Simulation summary

| crystal | symmetry | system | theory | result |
|---|---|---|---|---|
| KAg2InCl6 | R-3 | - | PET-OMAD-S+D3(BJ) (machine-learned potential) | minimum optical phonon frequency ω_min at the Γ point (imaginary modes negative) 38.62 cm⁻¹ |
| zircon-type LuVO4 | I41/amd | +1% uniaxial strain along [110] | r2SCAN meta-GGA | minimum optical phonon frequency ω_min at the Γ point (imaginary modes negative) 98.19 cm⁻¹; average electronic part of the relative permittivity 4.137; long-wavelength index of refraction (isotropic average) 2.034 |